[MACE-MPA-0 (machine-learned potential)] Ba2YZrO6 (#12), neutral point defect V_O (5-fold site), 30-atom cell, chemical potentials of the pure elements: defect formation enthalpy ΔHf = -0.33 eV
[HSE06] Na2Te3Mo3O16 (#5), neutral point defect V_O (site 6 of 8), 24-atom cell, chemical potentials of the pure elements (remark: doubtful: the run may have ended in a false, metastable or unconverged electronic or spin state): defect formation enthalpy ΔHf = 2.44 eV
[HSE06] ordered In0.5Al0.5P0.5Sb0.5 (#8), neutral point defect V_P (site 1 of 4), 32-atom cell, chemical potentials of the pure elements (remark: doubtful: it includes the strain energy of another functional's geometry): defect formation enthalpy ΔHf = 2.74 eV
[SCAN+rVV10] ordered BaZr0.5Ti0.5O3 (#225), neutral point defect Zr_Ti, 40-atom cell, chemical potentials of the pure elements (remark: doubtful: it includes the strain energy of another functional's geometry): defect formation enthalpy ΔHf = -0.56 eV
[HSE06] Ta2NbB6 (P-31m), neutral Ta vacancy, 27-atom cell, from the pure elements (remark: doubtful: it includes the strain energy of another functional's geometry): defect formation enthalpy ΔHf = 1.09 eV
[TM] Ba4GeTeI2 (P2/m), neutral Ge-on-Te antisite, 32-atom cell, from the pure elements (remark: doubtful: it includes the strain energy of another functional's geometry): defect formation enthalpy ΔHf = 3.30 eV
[HSE06] BaMg2LaCo (#123), neutral point defect V_Mg, 30-atom cell, chemical potentials of the pure elements (remark: doubtful: it includes the strain energy of another functional's geometry): defect formation enthalpy ΔHf = 1.55 eV
[r2SCAN+D3(BJ)-ATM] Y2PdGa7 (#99), neutral point defect V_Y (next to 16 Ga), 30-atom cell, chemical potentials of the pure elements (remark: doubtful: it includes the strain energy of another functional's geometry): defect formation enthalpy ΔHf = 2.89 eV
[MS1] NbW2MoS8 (#25), neutral point defect V_W (site 1 of 2), 24-atom cell, chemical potentials of the pure elements (remark: doubtful: it includes the strain energy of another functional's geometry): defect formation enthalpy ΔHf = 6.38 eV
[LDA] La2AgBi (#123), neutral point defect V_La, 32-atom cell, chemical potentials of the pure elements (remark: doubtful: it includes the strain energy of another functional's geometry): defect formation enthalpy ΔHf = 1.93 eV
[PBEsol] Pd2CuIn4 (#166), neutral point defect V_In (6-fold site), 28-atom cell, chemical potentials of the pure elements: defect formation enthalpy ΔHf = 2.18 eV
[r2SCAN] Pt12AuSb3 (#123), neutral point defect V_Pt (site 1 of 5), 32-atom cell, chemical potentials of the pure elements: defect formation enthalpy ΔHf = 0.80 eV